[r2SCAN+U] monoclinic CuNiF6 (P21/c, #14): average volume per atom = 11.1 Å^3/atom
[GGA-PBE] orthorhombic Rb2CoO3 (Cmcm, #63): magnetization M = 0.00 μ_B/atom
[r2SCAN+rVV10] tetragonal Li3NdC (P4mm, #99): E_form = -0.06 eV per atom
[r2SCAN+rVV10] monoclinic MgC2O4 (P21/c, #14): average volume per atom = 9.8 Å^3/atom
[GGA-PBE] monoclinic Be4ReN5 (Cc, #9), compare: mixture: equilibrium volume V_0 (GGA-PBE) = 8.71 Å^3/atom, PBE formation energy = -0.635 eV per atom
[r²SCAN] tetragonal Mn3As2 (P4/nmm, #129): average volume per atom = 20.5 Å^3/atom
[r²SCAN] CuCo4S4 (P-42m): E_form = -0.34 eV per atom
[PET-OMat, harmonic (on a structure that the potential relaxed and DFT didn't)] monoclinic CeNb6Ru3 (C2/m, #12): frequency of the softest zone-centre optic mode with a machine-learning interatomic potential (negative when imaginary) = 48 cm⁻¹, ω_max(Γ) (MLIP, no LO-TO splitting) = 248 cm⁻¹, lowest phonon frequency at cell-doubling wavevectors from a machine-learning potential (negative if imaginary) = 32 cm⁻¹, frequency of the most unstable phonon mode with a machine-learned interatomic potential (negative, or 0 if all modes are stable) = 0 cm⁻¹, MLIP maximum phonon frequency = 248 cm⁻¹, average vibrational frequency calculated with a machine-learned force field = 155 cm⁻¹
[GGA-PBE] tetragonal PrRh2Ge2 (I4/mmm, #139): volumetric mass density = 8.78 g/cc, energy above the lowest-energy combination of other phases = -65 meV/atom, density of states at the Fermi level = 0.60 per eV per atom
[r²SCAN] orthorhombic Na2Mo3O10 (Fmm2, #42): average volume per atom = 12.3 Å^3/atom
[r2SCAN+rVV10] K2HgSn (Cmcm): E_form = -0.32 eV per atom
[HSE] Sc2(BO3)F3 (R32): E_form = -3.61 eV per atom
[GGA-PBE] rhombohedral Cs3Rb3Au2Te2 (R3, #146): calculated VBM–CBM gap = 1.71 eV
[GGA-PBE] tetragonal Na4UO5 (I4/m, #87): E_form = -2.33 eV per atom [expt.: formation enthalpy -2457 kJ/mol (298.15 K)]
[rev-vdW-DF2] orthorhombic Cs2Se (Cmce, #64): calculated VBM–CBM gap = 0.82 eV
[r²SCAN] Na2AgHgF6 (P21/c): calculated direct band gap = 1.20 eV
[r2SCAN+D4] Zr3Rh2IrBi3 (Cc): average volume per atom = 21.9 Å^3/atom
[r²SCAN] beta-NaFeO2-type CdGeN2: calculated direct band gap = 1.45 eV
[r2SCAN+U] tetragonal Rb3FeF5 (P4/mmm, #123): E_form = -2.84 eV per atom
[r²SCAN] cubic LiBeN (P213, #198): magnetization M = 0.00 μ_B/atom
[optB86b-vdW] triclinic TeOBrCl3 (P1, #1): E_form = -0.58 eV per atom
[r²SCAN] trigonal NiCoTe2 (P-3m1, #164), no spin: average volume per atom = 17.8 Å^3/atom
[r2SCAN+rVV10] K3AgAu2Bi2 (Pm): bulk modulus = 18 GPa
[r²SCAN] Cs2MgH4 (I4/mmm): E_form = -0.32 eV per atom
[the learned potential PET-OMATPES, at its own relaxed structure and not DFT's] hexagonal V3Cr3BP2 (P-62m, #189): volume of the structure optimised with an ML potential alone = 11.09 Å^3/atom, formation energy E_f from a purely MLIP-based relaxation = -0.694 eV per atom, energy above hull after MLIP-only relaxation = 6 meV/atom
[HSE] orthorhombic BaTa2Se4 (Cmm2, #35): calculated direct band gap = 0.99 eV
[r²SCAN] Th2PN2 (C2/m): volumetric mass density = 8.18 g/cc, crystal binding energy relative to isolated atoms = 6.71 eV per atom, density of states at the Fermi level = 0.042 per eV per atom
[r²SCAN] rhombohedral ScFe6Ge4 (R-3m, #166): maximum local magnetic moment = 2.71 Bohr magnetons, spontaneous magnetization = 0.00 T, magnitude of the spin polarization at the Fermi level = 0.0 %, energetic preference for ferromagnetism over the lowest-lying alternative ordering = -20 meV per magnetic atom
[GGA-PBEsol] monoclinic KMnF4 (P21/c, #14): average volume per atom = 14.5 Å^3/atom
[r2SCAN+rVV10] hexagonal ThIrC6 (P6/mmm, #191): volumetric mass density = 8.60 g/cc, energy above the lowest-energy combination of other phases = 78 meV/atom, crystal binding energy relative to isolated atoms = 7.72 eV per atom, density of states at the Fermi level = 0.35 per eV per atom
[HSE] BiAl(BO3)2 (C2): magnetization M = 0.00 μ_B/atom
[r²SCAN] VCo2Pt2 (P4/m): magnetization M = 0.65 μ_B/atom